{"formula": "beta-trisilicon tetranitride", "sg": "P6_3/m, hexagonal", "case": "complex of O replacing N and Mg replacing Si, charge +1, spin 1, on the N site with 3 Si at a mean 1.74 Å, about C1 symmetry, nucleus: Mg with 3 N at 1.90 to 2.01 Å and 1 O at 1.94 Å, part of the defect, 1.97 Å from the atom with the most spin", "xc": "r²SCAN on HSE06 geometries", "remark": "the isotropic part lacks core polarization", "A_iso(²⁵Mg) [MHz]": 2.75, "b(²⁵Mg) = (A∥ − a)/2 [MHz]": -0.05}
{"formula": "AlMe3 adsorbed on bare rutile TiO2(110)", "case": "coverage 0.87 per nm², intact", "xc": "HSE06-D3//r²SCAN+rVV10", "remark": "not checked against measurements; partly dissociated, with a bond stretched by over 18%; depends on the slab's thickness; counts from the monomer, though the vapour can be largely dimers; at best metastable, as a reacted form is lower in r2SCAN+rVV10", "electronic adsorption energy ΔE_ads, exothermic negative [eV]": -1.73}
{"formula": "a stack of amorphous HfO2 between Ti3AlC(001) electrodes", "case": "interface 2", "xc": "DFT (PBEsol)", "remark": "one small model of the interface; the same calculation in HSE06 failed its lab check", "SBH for electrons at the metal/oxide contact [eV]": 0.49}
{"formula": "amorphous indium-gallium oxide (1:1 In:Ga)", "case": "O atom (bonded to 3 In and 1 Ga; 3.62 Å from the defect) at an O vacancy holding two H (charge +2; as one H on metal and a hydroxyl; the missing O was bonded to 2 In and 1 Ga; nearest metals Ga at 1.9 Å, In at 2.3 Å, In at 2.3 Å, Ga at 3.6 Å and In at 3.7 Å)", "xc": "LAK on r²SCAN geometries", "remark": "such values missed their lab check; a learned potential made the glass", "¹⁷O quadrupolar coupling constant C_Q [MHz]": 2.11}
{"formula": "bare monoclinic HfO2(-111)", "case": "C atom (in C3H9Si; bonded to 3 H and Si; one of 3 alike) of reacted SiMe3(NHSiMe3) (split into C3H9Si (on O) and C3H10NSi (on Hf)), coverage 0.76 per nm²", "xc": "PBEsol ΔSCF on r²SCAN+rVV10 geometries", "remark": "its lab check passed, but had no case like this; other products may be lower", "C 1s XPS peak position on a binding-energy scale zeroed at the adsorbate-free surface's vacuum level and calibrated with one measured line [eV]": 289.53}
{"formula": "TiN(111), with a full layer of O in the places of the next N, and H on one O in three", "case": "reaction O-H* + MoOF4 → O-MoOF3* + HF, 0.93 nm² cell, gas at 10 Pa", "xc": "transition-state theory on rev-vdW-DF2//r²SCAN+rVV10", "remark": "not checked against measurements; with estimated vibrations", "Arrhenius activation energy for product desorption into the gas phase at 250 °C [eV]": 0.52, "decadic logarithm of the rate constant for release of the gaseous product from the surface in s⁻¹ at 250 °C": 11.2}
{"formula": "fluorosilicate glass (SiOF) with 7% F (modelled as Si36F8O68)", "case": "reaction Si-O + HF → Si-F + H-O of one molecule with one Si-O bond, at one 1.63 Å bond picked as typical, with the attacked Si bonded to 4 O, and the leaving O to 2 Si at an angle of 130° to the bond", "xc": "PBE0-D3(BJ) on r²SCAN+rVV10 geometries", "remark": "the glass is a bond-switching model", "calculated band gap at Γ of the host cell before the molecule is added [eV]": 8.47, "calculated supercell band gap at Γ with the unreacted molecule nearby [eV]": 8.45, "calculated zone-centre energy gap of the cell at the reaction's saddle point [eV]": 8.45, "calculated band gap Eg of the simulation cell (Γ point, product) [eV]": 8.34}
{"formula": "hydrogen-terminated Si(001) 2×1 surface", "case": "band of the symmetric B-H stretch of BH2 bonded to two Si (one mode per cell) at the reacting site after the step BH3(g) + H* → BH2* + H2(g) (at a surface Si atom), 2.4 nm² cell", "xc": "rev-vdW-DF2", "remark": "the product may have lower forms", "wave number (harmonic) [cm^-1]": 2409}
{"formula": "CH2(ads) → CH(ads) + H(ads) on IrAl(110) with mixed Al/Ir termination", "xc": "RPBE//rev-vdW-DF2", "remark": "not checked against measurements", "ΔEr (each adsorbed species calculated separately) [eV]": -0.16}
{"formula": "Si-N bond scission by aqueous HF in SiH(OH)2-NHSiH3 (a model cluster for Si3N4)", "case": "3 further explicit waters, etchant at 1 mol/L, associative path", "xc": "DLPNO-CCSD(T)/CBS//B3LYP-D4 plus ωB97M-V/SMD solvation", "remark": "this method missed its lab check; the change with temperature is unreliable; ωB97M-V's Si-N barriers are far below those from measured etch rates", "log10 of the reaction rate per bond in 1/s from the Eyring equation at 80 °C with 1 M etchant": 3.1}
{"formula": "gaseous InF(OH)", "case": "name: fluoro(hydroxo)indium", "xc": "binary-encounter-Bethe (BEB) theory on Hartree-Fock orbitals with an ωB97M-V threshold", "remark": "not checked against measurements", "total electron-impact ionization cross section at 10 eV [Å²]": 0.0533, "total electron-impact ionization cross section at 12 eV [Å²]": 0.219, "total electron-impact ionization cross section at 15 eV [Å²]": 0.588, "total electron-impact ionization cross section at 20 eV [Å²]": 1.71, "total electron-impact ionization cross section at 30 eV [Å²]": 3.46, "total electron-impact ionization cross section at 50 eV [Å²]": 5.45}
{"formula": "aqueous complex formation ([Ni(H2O)6]^2+ + HO2^- = [Ni(HO2)(H2O)5]^+ + H2O)", "case": "ligand, in any protonation state: peroxide", "xc": "r²SCAN-D4/SMD//B3LYP-D4 with 12 explicit outer waters", "remark": "the same calculation in ωB97M-V/SMD missed its lab check; the method's mean absolute error on like measurements is 1.9 log units", "log₁₀ K_bind (25 °C)": 5.8}